Simulation summary

Calculations on an N atom (in C4H12HfN2; bonded to 2 C and Hf, and to Hf of the surface) of the adsorbed product of the step O-H* + O-Hf(NMe2)3* → (O)2Hf(NMe2)2* + HNMe2 (earlier: Hf(NMe2)4 binds at O-H and loses NMe2 as HNMe2) on amorphous HfO2 with 6.7 OH per nm² (coverage 0.84 per nm²) with r²SCAN on r²SCAN+rVV10 geometries (remark: one small patch, and a learned potential made the glass; the product may have lower forms) yield a Bader atomic charge q(N) in the electronic ground state of -1.31 e, an atoms-in-molecules (AIM) charge on N with the core vacancy present and its charge counted of -1.21 e and an increase in the adsorbate's Bader electron population with the core hole (an overestimate of the charge transfer) of 0.24. With r²SCAN on r²SCAN+rVV10 geometries, we obtain for an N atom (bonded to 2 C and Si) of intact adsorbed SiH3(NEt2) on Ru(0001), with a full layer of H in fcc hollows (coverage 0.99 per nm²) a Bader atomic charge q(N) in the electronic ground state of -1.48 e, an atoms-in-molecules (AIM) charge on N with the core vacancy present and its charge counted of -1.31 e and an increase in the adsorbate's Bader electron population with the core hole (an overestimate of the charge transfer) of 0.57. Calculations on the Zn(Ga)-B(Ga) complex in hexagonal gallium mononitride (charge -1) with r2SCAN yield an atoms-in-molecules (AIM) charge of one nitrogen atom 3.4 Å from the defect's center of -1.60 e, a mean Bader charge per atom for 2 Ga atoms lying 3.6 Å from the defect center of 1.61 e, an atoms-in-molecules (AIM) charge of one nitrogen atom 3.6 Å from the defect's center of -1.61 e, a mean Bader charge per atom for 3 Ga atoms lying 4.1 Å from the defect center of 1.60 e and an atoms-in-molecules (AIM) charge of one gallium atom 4.2 Å from the defect's center of 1.61 e. Calculations on a surface N atom (bonded to 3 Al, and to Mo of the adsorbate; level with the adsorbate-free surface's top heavy atom) beside reacted MoF6 (split into F4Mo (on Al and N) and 2 × F (on Al)) on clean AlN(10-10) surface (coverage 1.08 per nm²) with r²SCAN on r²SCAN+rVV10 geometries (remark: other products may be lower) yield a Bader atomic charge q(N) in the electronic ground state of -1.85 e. Calculations on the N(O)-Ge(Zr) complex in monoclinic zirconium(IV) oxide (charge +1, on the O site with 3 Zr at 2.05 to 2.16 Å, atom: N with 1 O at 1.49 Å, 1 Ge at 1.88 Å and 2 Zr at 2.26 to 2.44 Å, part of the defect) with r2SCAN yield a ground-state q_Bader(N) of -0.87 e.